Ca3SnSe4 (Pm-3m) by r2SCAN+rVV10 -> density 4.42 g/cm³, cohesive energy 4.47 eV/atom
CdTa₂O₆ (Pbcn, no. 60) by r2SCAN -> density 8.44 g/cm³, energy above competing phases -13 meV/atom, cohesive energy 6.53 eV/atom
TlBiO₂ (C2/c, no. 15) by rev-vdW-DF2 -> density 8.61 g/cm³, energy above competing phases 34 meV/atom
MgCdZn₂Te₄ (I4̄, no. 82) by r2SCAN -> density 5.12 g/cm³, energy above competing phases 9 meV/atom, cohesive energy 2.53 eV/atom
InSbSe (Pnma, no. 62) by rev-vdW-DF2 -> density 5.89 g/cm³, energy above competing phases -10 meV/atom
Y6Rh2C (P21/c) by r2SCAN -> density 5.70 g/cm³, energy above competing phases 23 meV/atom, cohesive energy 5.36 eV/atom, states at Fermi level 0.65 per eV per atom
Nb₅Ge₃ (I4/mcm, no. 140) by r2SCAN -> density 8.43 g/cm³, energy above competing phases -38 meV/atom, cohesive energy 6.03 eV/atom, states at Fermi level 0.41 per eV per atom; vs measured: density = 8.55 g/cm³ (W5Si3 type, X-ray density)
M'-YTaO₄ (P2/c, no. 13) by r2SCAN -> density 7.53 g/cm³, energy above competing phases -67 meV/atom, cohesive energy 7.47 eV/atom; vs measured: YTaO4 (M' monoclinic, P2/c): density = 7.55 g/cm³ (lightly doped phosphor)
Sb₄As₂Se₃ (C2/m, no. 12) by r2SCAN+rVV10 -> density 5.83 g/cm³, energy above competing phases 76 meV/atom, cohesive energy 2.91 eV/atom, states at Fermi level 0.04 per eV per atom
Sr₅Sn₃ (I4/mcm, no. 140) by PBEsol -> density 4.52 g/cm³, energy above competing phases 2 meV/atom, states at Fermi level 0.46 per eV per atom
Sb₂Se (P3̄m1, no. 164) by r2SCAN+rVV10 -> density 6.15 g/cm³, energy above competing phases 20 meV/atom, cohesive energy 2.90 eV/atom, states at Fermi level 0.04 per eV per atom
NiCrTe₄ (P2/m, no. 10) by r2SCAN+rVV10 -> density 7.00 g/cm³, energy above competing phases 23 meV/atom, cohesive energy 3.40 eV/atom, states at Fermi level 0.34 per eV per atom
Tb₂PdAg (P4/mmm, no. 123) by r2SCAN -> density 9.78 g/cm³, energy above competing phases 26 meV/atom, states at Fermi level 0.72 per eV per atom
antiperovskite La₃PbC by r2SCAN+rVV10 -> density 7.44 g/cm³, energy above competing phases -29 meV/atom, cohesive energy 5.28 eV/atom, states at Fermi level 0.49 per eV per atom
LuMoO₄ (P1̄, no. 2), without spin polarization by r2SCAN -> density 7.42 g/cm³, cohesive energy 6.38 eV/atom
GaAl₃N₄ (Pm, no. 6) by r2SCAN -> density 4.03 g/cm³, energy above competing phases 4 meV/atom, cohesive energy 5.48 eV/atom
LaIr₂Al₉ (I4₁/amd, no. 141) by r2SCAN -> density 6.36 g/cm³, energy above competing phases 20 meV/atom, cohesive energy 4.86 eV/atom, states at Fermi level 0.37 per eV per atom
ZrSnSe4 (Imm2) by r2SCAN+rVV10 -> density 5.49 g/cm³, energy above competing phases 58 meV/atom, cohesive energy 4.32 eV/atom
Y₅Sb₃ (P6₃/mcm, no. 193) by r2SCAN+rVV10 -> density 6.15 g/cm³, energy above competing phases -25 meV/atom, cohesive energy 4.88 eV/atom, states at Fermi level 0.61 per eV per atom
CdIn₂S₄ (Fd3̄m, no. 227) by r2SCAN+rVV10 -> density 4.86 g/cm³, energy above competing phases -43 meV/atom, cohesive energy 3.51 eV/atom; vs measured: density = 5 g/cm³
Hf8O15 (P1), no spin by r2SCAN -> density 10.07 g/cm³, cohesive energy 7.73 eV/atom
Li₂MnTeO₆ (R3, no. 146) by r2SCAN+U -> density 5.17 g/cm³, energy above competing phases 73 meV/atom
Y₆Ni₂Pt (P6̄2m, no. 189) by r2SCAN -> density 6.47 g/cm³, energy above competing phases 59 meV/atom, cohesive energy 4.86 eV/atom, states at Fermi level 1.01 per eV per atom
BaPdIn₂Sn (I4mm, no. 107) by r2SCAN -> density 7.25 g/cm³, energy above competing phases -13 meV/atom, cohesive energy 3.51 eV/atom, states at Fermi level 0.40 per eV per atom